Ta<sub>2</sub>NbV<sub>3</sub>AsP<sub>5</sub> in Cm
functional: AM05
remark: doubtful: it includes the strain energy of another functional's geometry
mixing energy relative to Ta<sub>2</sub>Nb<sub>4</sub>AsP<sub>5</sub> and Ta<sub>2</sub>V<sub>4</sub>AsP<sub>5</sub> in the Cm structure: 3.489 meV/atom